{"formula": "Sb2Te3", "sg": "Fdd2", "xc": "TASK", "remark": "doubtful", "hole mass (harmonic mean over directions) [m_e]": 0.186, "expt.": "Sb2Te3 (trigonal, R-3m): hole mass 0.34 m_e (density-of-states)"}
{"formula": "rhombohedral AgAlMo2Ru4", "sg": "No. 166", "xc": "PBEsol", "resistivity at 300 K [μΩ cm]": 56.5}